| compound | symmetry | theory | volume per atom [Å^3/atom] |
|---|---|---|---|
| Cu1 Te6 Zr3 | P21/m | PBEsol | 27.2 |
| B4 Co1 Th1 | Cmmm | r2SCAN | 10.6 |